First-principles data

Formula; Symmetry; System; Method; Remark; Result
Y₅Ag(1 0 1) surface; P4/mmm; film thickness 13.6 Å; BLYP; -; density of states within about 0.2 eV of the Fermi level 1.541 states/eV per atom
Mn₂FeGe; F4̄3m; -; HISS; -; calculated band gap 0.00 eV
Mg₃Zn₄S₂Se₅; R3m; neutral vacancy on the Zn sublattice (V_Zn) (site 3 of 4), 42-site supercell, all Δμ = 0 relative to the elemental phases; r2SCAN+D3(BJ); doubtful: it includes the strain energy of another functional's geometry; formation energy 4.13 eV
Zr₄CN₃(112̄0) surface; P3̄m1; film thickness 8.0 Å; HSE12; doubtful: it includes the strain energy of another functional's geometry; surface energy 2.82 J/m²
MgLaPtGe2; I-4m2; Au substituting for Pt, 1 in 5; HSE12s; -; density of states within about 0.4 eV of the Fermi level 0.184 states/eV per atom
Mo₂Pd₁₀Cu₃Ag; Amm2; -; EAM (force field); -; "transverse speed of sound in a polycrystal 1.819 km/s; elastic Debye temperature 249.1 K"
InGaAl2O6; C2/c; (001) surface, 5.2 Å film; r2SCAN+D3(BJ); -; electron affinity 4.92 eV
MgZr₂; C2/m; Sc-for-Zr substitution (Sc_Zr), 1 in every 24 substituted; MACE-MPA-0 (machine-learned potential); -; substitution energy -0.16 eV
Ba2Bi2O2Te3; C2/m; -; r²SCAN; doubtful; electron effective mass 0.28 electron masses
Mg₂AgInS₄; Cm; -; HSE; -; formation energy -1.05 eV per atom
Cu₃Si(1 1 1) surface; Pm3̄m; film thickness 10.4 Å; r2SCAN+rVV10; -; work function 4.93 eV
Ni₂Rh₂Pd; Immm; -; MACE-MPA-0 (machine-learned potential); -; energy of mixing from Rh4Pd and Ni4Pd in the Immm structure 4.826 meV/atom
KAg₃CdC₆N₆; P312; neutral vacancy on the Ag sublattice (V_Ag), 34-site supercell, all Δμ = 0 relative to the elemental phases; r²SCAN; doubtful: it includes the strain energy of another functional's geometry; formation energy 2.31 eV
HfZr₃Cl₈; Cm; -; DD-PBE0; -; calculated band gap 1.29 eV
LaCoC; P2₁/c; -; PET-OMat-S (machine-learned potential); -; lowest optical phonon at the zone centre (negative if imaginary) 62.22 cm⁻¹
Mg₃Se₂Te; Cc; -; GGA-PBEsol; -; formation energy -1.08 eV per atom